First-principles data

Compound  Symmetry  Case  Method  Remark  Result
BaCu4P2  Cmmm  -  WC  -  density of states within about 0.2 eV of the Fermi energy 0.365 states/eV per atom
YRhPtPd  Pmmm  on the lattice of ScRhPtPd  mBEEF  -  density of states within about 0.2 eV of the Fermi energy 0.873 states/eV per atom; mean carrier speed at the Fermi energy 4.063 10⁵ m/s
HfZrAsP  P6_3mc  -  DFT-HSE06  -  density of states within about 0.2 eV of the Fermi energy 0.188 states/eV per atom
NbRh  P2/m  -  r2SCAN+D3(BJ)  -  density of states within about 0.2 eV of the Fermi energy 0.946 states/eV per atom
CaCuAl  P4/nmm  on the lattice of CaPtAl  WC  -  density of states within about 0.2 eV of the Fermi energy 0.526 states/eV per atom
Tl2O2ClI  Pmm2  -  DFT (LDA)  -  density of states within about 0.2 eV of the Fermi energy 0.129 states/eV per atom
SrIrCuZn  R3m  -0.5% uniaxial strain along [1-100]  DFT-r2SCAN  -  density of states within about 0.2 eV of the Fermi energy 0.424 states/eV per atom; mean carrier speed at the Fermi energy 5.070 10⁵ m/s; E(ε) − E(0) 0.218 meV per atom; σ (uniaxial, tension positive) -0.667 GPa
Hf4CN3  P-3m1  on the lattice of Nb4CN3  HISS  -  density of states within about 0.2 eV of the Fermi energy 0.187 states/eV per atom
Au2CrO2  P-3m1  -1% biaxial strain in the (0001) plane  HISS  doubtful  density of states within about 0.2 eV of the Fermi energy 0.159 states/eV per atom
Sc2Te3  C2/c  at 4 GPa  BEEF-vdW  -  density of states within about 0.2 eV of the Fermi energy 0.079 states/eV per atom
MgNb2Si2  P4/mbm  -  HISS+SOC  -  density of states within about 0.2 eV of the Fermi energy 0.393 states/eV per atom
Mg6SiAl  P4/mmm  -  DFT-PBEsol  doubtful: the k-mesh, or the interpolation on it, may be too coarse  density of states within about 0.2 eV of the Fermi energy 0.409 states/eV per atom
V5Mo  P-3m1  -  WC  -  density of states within about 0.2 eV of the Fermi energy 1.461 states/eV per atom
ScInN  R-3m  -  DFT-r2SCAN  -  density of states within about 0.2 eV of the Fermi energy 0.275 states/eV per atom; isotropically averaged Drude plasma energy 5.208 eV; free-carrier plasma energy in the ab plane 5.723 eV; Drude plasma energy ħω_p along the c axis 3.985 eV; ρ × λ (directional average) 17.09 10⁻¹⁶ Ω m²; basal-plane resistivity scaling figure of merit (ρ0λ) 14.69 10⁻¹⁶ Ω m²
PdPtSi2  Pmc2_1  -  DFT-HSE06  -  density of states within about 0.2 eV of the Fermi energy 0.196 states/eV per atom
Y2PtZn  Amm2  -  r2SCAN+SOC  -  density of states within about 0.2 eV of the Fermi energy 0.753 states/eV per atom; mean carrier speed at the Fermi energy 3.201 10⁵ m/s
CoB  P63/mmc  on the lattice of IrB  AM05  -  density of states within about 0.2 eV of the Fermi energy 0.326 states/eV per atom; mean carrier speed at the Fermi energy 3.611 10⁵ m/s; largest single-site spin moment (m_max) 0.000 μB
BaCuGa3  I4mm  -  DFT-r2SCAN  -  density of states within about 0.2 eV of the Fermi energy 0.390 states/eV per atom; isotropically averaged Drude plasma energy 5.524 eV; free-carrier plasma energy in the ab plane 6.007 eV; Drude plasma energy ħω_p along the c axis 4.403 eV; ρ × λ (directional average) 13.21 10⁻¹⁶ Ω m²; basal-plane resistivity scaling figure of merit (ρ0λ) 11.05 10⁻¹⁶ Ω m²
Y2In2S  R-3m  +1% biaxial strain in the (0001) plane  HSE12s+SOC  -  density of states within about 0.2 eV of the Fermi energy 0.507 states/eV per atom; E(ε) − E(0) 1.432 meV per atom; average in-plane stress (tensile positive) 0.862 GPa
Al6ZrSn  Amm2  -  DFT-r2SCAN  doubtful  density of states within about 0.2 eV of the Fermi energy 0.364 states/eV per atom
PdAgO2  Pmmm  +2% biaxial strain in the (001) plane, other dimensions held  LAK  -  density of states within about 0.2 eV of the Fermi energy 0.427 states/eV per atom; mean carrier speed at the Fermi energy 3.202 10⁵ m/s; E(ε) − E(0) 7.625 meV per atom; average in-plane stress (tensile positive) 4.459 GPa
InYO2  R-3m  -  DFT-HSE06  -  density of states within about 0.2 eV of the Fermi energy 0.133 states/eV per atom
LaTiCu2Ga  I-4m2  -  DFT-HSE06  -  density of states within about 0.2 eV of the Fermi energy 0.537 states/eV per atom; VRH shear modulus G 33.77 GPa; E_VRH 89.56 GPa; elastic constant C11 121.0 GPa; elastic constant C12 75.61 GPa; elastic constant C13 66.60 GPa
K  Im-3m  +2% biaxial strain in the (001) plane, other dimensions held  AM05  -  density of states within about 0.2 eV of the Fermi energy 0.768 states/eV per atom; mean carrier speed at the Fermi energy 8.216 10⁵ m/s; E(ε) − E(0) 1.125 meV per atom; average in-plane stress (tensile positive) 0.137 GPa